tetragonal ScTi3P2 (scandium titanium phosphide) in I4mm, #107
functional: r²SCAN+SOC
mean atomic volume: 15.6 Å³/atom

cubic intermetallic NbV4Rh in F-43m, #216, uniaxial strain ∥ [001]: +3%
functional: v2-sregTM
N(E) within ~0.2 eV of E_F: 1.299 states/eV per atom

trigonal AuNiF6 (gold nickel fluoride) in P-3, #147
functional: DFT (PBEsol)
theoretical bandgap: 0.00 eV

orthorhombic HfTi3N2 (hafnium titanium nitride) in Imma, #74, constrained to the Ti3VN2 lattice
functional: DFT (PBEsol)
nearest-neighbor distance averaged over all atoms: 2.001 angstrom
mean distance between the hafnium site and the 3 closest atoms: 2.057 angstrom

SrCaZnS3 in Cmcm
functional: PET-MAD-S 1.6 (machine-learned potential)
remark: without LO-TO splitting
highest Γ-point phonon frequency: 322 cm-1

tetragonal intermetallic HfAg3 in P4/nmm, #129
functional: PET-MAD-S 1.6 (machine-learned potential)
mean atomic volume: 18.5 Å³/atom

tetragonal intermetallic FeIr2Al4 in P4_2/mmc, #131
functional: MACE-MPA-0 (machine-learned potential)
bulk modulus B: 184 GPa

orthorhombic MoNbReSe8W in Pmm2, #25, +0.75% (010) biaxial strain
functional: GFN1-xTB (tight binding)
mean atomic volume: 18.6 Å³/atom

FePt2Ni in P4/mmm, +1.5% biaxial strain in the (001) plane
functional: hybrid DFT (HSE06)
theoretical bandgap: 0.00 eV

rhombohedral HgMg3S4 (mercury magnesium sulfide) in R3m, #160
functional: DFT (PBEsol)
C13: 40.89 GPa
C33: 91.32 GPa
C44: 15.14 GPa
ν_H: 0.366
isotropic aggregate V_P: 4.765 km s⁻¹
S-wave velocity of the polycrystalline material: 2.188 km s⁻¹

tetragonal intermetallic Co2PdNi4 in I4mm, #107
functional: hybrid DFT (HSE06)
theoretical bandgap: 0.00 eV

cubic intermetallic MoRu in Pm-3m, #221
functional: HISS
remark: doubtful: the cell is unstable against strain in DFT
C11: 217.0 GPa
C12: 316.9 GPa
C44: 113.1 GPa

monoclinic Ga2S3 in Cc, #9, +2.4% (001) biaxial strain
functional: DFT (PBEsol)
hole effective mass (harmonic mean over directions): 0.740 m₀
total energy per atom referenced to zero strain: 3.979 meV/atom
mean biaxial stress (tension positive): 1.364 GPa

triclinic C32H30O8S2 in P-1, #2, at 0.5 GPa
functional: rVV10
lowest ω_opt(Γ) (< 0 if imaginary): 37.01 cm-1

BaSr3Zr4O12 in P-42m
functional: HSE06+BSE
ground-state direct-exciton binding energy: 0.525 eV
BSE refractive index at 589 nm: 2.183

tetragonal intermetallic Sc5IrIn4 in P4/mmm, #123, +1% (001) biaxial strain
functional: DFT (r2SCAN)
N(E) within ~0.2 eV of E_F: 0.704 states/eV per atom
total energy per atom referenced to zero strain: 0.470 meV/atom
mean biaxial stress (tension positive): 0.725 GPa

TaVNi4 in Pmmn
functional: vdW-DF-cx
theoretical bandgap: 0.00 eV

tetragonal GaVO4 (gallium vanadium oxide) in I4_1/a, #88
functional: DD-RSH-CAM
theoretical minimum vertical band gap: 5.639 eV

Cs2UO4 in I4/mmm, +2.25% biaxial strain in the (001) plane, other dimensions held
functional: r²SCAN+D3(BJ)
static dielectric constant: 14.3

hexagonal MgZnSi (magnesium zinc silicide) in P6_3/mmc, #194
functional: PET-OMat-S (machine-learned potential)
mean atomic volume: 18.0 Å³/atom

Ba4Mg3Cu in P4/mmm
functional: DFT (PBEsol)
E_form: 0.00 eV atom⁻¹

rhombohedral Ba3W2O9 (barium tungsten oxide) in R-3m, #166, at 6 GPa
functional: DSH
theoretical minimum vertical band gap: 5.116 eV

hexagonal C2PSeZr4 in P-6m2, #187
functional: hybrid DFT (HSE06)
bulk modulus B: 175 GPa

orthorhombic Al2As3B3Sb2 in Imm2, #44
functional: DFT (r2SCAN)
longest Al–neighbour distance in the first coordination sphere: 2.579 angstrom